HSE06 run on CrTi2NbN4 (No. 160), neutral vacancy on the N sublattice (VN) (next to 6 Ti), periodic cell with 32 atoms (remark: doubtful) finished: net spin magnetization integrated over the cell = 9.386 Bohr magnetons
r2SCAN run on TiVMo2O10 (No. 75), Nb at the Mo position (Nb_Mo), substitution level 1/4 finished: net spin magnetization integrated over the cell = 1 Bohr magnetons, largest local spin magnetic moment μ_spin = 0.469 Bohr magnetons
r2SCAN run on BaMnF4 (Cmc21), Fe substituting for Mn, 1 in 4 (remark: not the ground state) finished: net spin magnetization integrated over the cell = 19 Bohr magnetons, largest local spin magnetic moment μ_spin = 4.375 Bohr magnetons
PBEsol run on LiHFeAsO5 (P-1), Mg substituting for Li, 1 in 4 (remark: not the ground state) finished: net spin magnetization integrated over the cell = 19 Bohr magnetons, largest local spin magnetic moment μ_spin = 3.870 Bohr magnetons
r2SCAN run on Ba2CuGe2O7 (No. 113), P at the O position (PO) (next to 2 Ge), substitution level 1/28 finished: net spin magnetization integrated over the cell = 5 Bohr magnetons, largest local spin magnetic moment μ_spin = 0.683 Bohr magnetons
r2SCAN run on VP2O7 (No. 1), Cl at the O position (Cl_O) (site 2 of 4), substitution level 1/28 finished: net spin magnetization integrated over the cell = 5 Bohr magnetons, largest local spin magnetic moment μ_spin = 1.415 Bohr magnetons
r2SCAN run on A-type Y2O3 (P-3m1), Gd substituting for Y, 1 in 18 finished: net spin magnetization integrated over the cell = 7 Bohr magnetons, largest local spin magnetic moment μ_spin = 6.900 Bohr magnetons
BEEF-vdW run on Mg2VI6 (No. 2), Br at the I position (Br_I) (next to 3 Mg), substitution level 1/24 finished: net spin magnetization integrated over the cell = 12 Bohr magnetons, largest local spin magnetic moment μ_spin = 2.681 Bohr magnetons
PBEsol run on Mg3Cd2ZnS6 (No. 156), Ga at the Zn position (GaZn), substitution level 1/4 (remark: doubtful: the moment doesn't fit the electron count, so bands are partly filled on this k-mesh) finished: net spin magnetization integrated over the cell = 0.775 Bohr magnetons, largest local spin magnetic moment μ_spin = 0.162 Bohr magnetons
PBEsol run on CdHg2SeTe2 (No. 8), neutral native Cd interstitial (Cd_i), periodic cell with 36 atoms (remark: doubtful) finished: net spin magnetization integrated over the cell = 0.237 Bohr magnetons, largest local spin magnetic moment μ_spin = 0.059 Bohr magnetons
PBEsol run on hexagonal InGaO3 (P63/mmc), Ca substituting for In, 1 in 6 finished: net spin magnetization integrated over the cell = 1.001 Bohr magnetons, largest local spin magnetic moment μ_spin = 0.067 Bohr magnetons
LDA run on InGa6N7 (No. 146), C at the N position (CN) (site 1 of 3), substitution level 1/14 (remark: doubtful: the moment doesn't fit the electron count, so bands are partly filled on this k-mesh) finished: net spin magnetization integrated over the cell = 0.784 Bohr magnetons, largest local spin magnetic moment μ_spin = 0.110 Bohr magnetons